Simulation summary

Hf-Ti-In compound HfTi2In [P4/mmm, tetragonal]
functional: DFT (PBEsol)
calculated E_g: 0.00 eV

Hf3Ti2N5 [I4/mmm], (110) surface, 8.8 Å film
functional: HISS
calculated E_g: 0.00 eV

RuPd2NiGe2 (ruthenium palladium nickel germanide) [P42/nmc, tetragonal], (001) face, 12.7 Å thin film
functional: r2SCAN meta-GGA
calculated E_g: 0.00 eV

Mn-Ga-Sn compound Mn2Ga2Sn [P-3m1, trigonal]
functional: PBEsol+SOC
calculated E_g: 0.00 eV

Ta-Mo compound TaMo [C2/m, monoclinic], (100) face, 11.9 Å thin film
functional: HSE06 hybrid DFT
calculated E_g: 0.00 eV

Ba2GaSnAs (barium gallium tin arsenide) [P21/m, monoclinic], (100) face, 15.0 Å thin film
functional: r2SCAN meta-GGA
remark: doubtful: the gap is so narrow that the bands may be crossed or inverted
calculated E_g: 0.06 eV

Cs3K2AuAs2, (11-20) film, about 9 Å thick (on the ordered crystal's own axes), with In for the outermost Au
functional: DFT (PBEsol)
calculated E_g: 0.00 eV

Na3Tl2Br5 (sodium thallium bromide) [C2/m, monoclinic], (100) face, 18.9 Å thin film
functional: HSE06 hybrid DFT
calculated E_g: 4.23 eV

In3Al2P3Sb2 [Cm, monoclinic]
functional: r2SCAN meta-GGA
remark: doubtful: the gap is so narrow that the bands may be crossed or inverted
calculated E_g: 0.03 eV

Pd5Te (palladium telluride) [C2/m, monoclinic], (010) face, 7.9 Å thin film
functional: HSE06 hybrid DFT
calculated E_g: 0.00 eV
measured: bulk Pd5Te (phase not stated): band gap = 0 eV (a metal, no gap)

Cd2Hg3STe4(010) slab [Cm, monoclinic], 9.0 Å thin film
functional: r2SCAN+D4
calculated E_g: 1.30 eV

SnHg3Se4 (tin mercury selenide) [I-42m, tetragonal]
functional: WC
calculated E_g: 0.46 eV

Hf2Zr2TiN5 (hafnium zirconium titanium nitride) [I4mm, tetragonal], (110) face, 6.7 Å thin film
functional: HSE06 hybrid DFT
calculated E_g: 0.00 eV

Ru-Ni-Cu-Al compound RuNiCuAl2 [I4mm, tetragonal], (110) face, 4.2 Å thin film
functional: HSE06 hybrid DFT
calculated E_g: 0.00 eV

Ti-Ga-Sn compound Ti4Ga5Sn [P4/m, tetragonal], (110) face, 9.0 Å thin film
functional: HSEsol
calculated E_g: 0.00 eV

In3Ga2P5 (indium gallium phosphide) [C2, monoclinic], (100) face, 18.0 Å thin film
functional: DFT-LDA
calculated E_g: 1.03 eV

Hf3Si2 (hafnium silicide) [P4/mbm, tetragonal], (101) face, 8.0 Å thin film
functional: HSE06 hybrid DFT
calculated E_g: 0.00 eV

Ta-Ru-Rh compound Ta2Ru5Rh [Amm2, orthorhombic]
functional: HSEsol
calculated E_g: 0.00 eV

Ta-W-Mo compound Ta3WMo [C2/m, monoclinic], (110) face, 8.6 Å thin film
functional: BEEF-vdW
calculated E_g: 0.00 eV

davemaoite (CaSiO3) [Pm-3m, cubic]
functional: HSE06 hybrid DFT
calculated E_g: 5.90 eV

V-Pd-Zn compound VPd2Zn [P4/mmm, tetragonal]
functional: HSE06 hybrid DFT
calculated E_g: 0.00 eV

HfCo2B2 [I4/mmm], (100) surface, 6.8 Å film
functional: DFT-LDA
calculated E_g: 0.00 eV

CaBi2O4 (calcium bismuth oxide) [C2/m, monoclinic]
functional: HSE06 hybrid DFT
calculated E_g: 2.98 eV

Cs2MoOBr5 [I4mm, tetragonal]
functional: r2SCAN meta-GGA
calculated E_g: 1.38 eV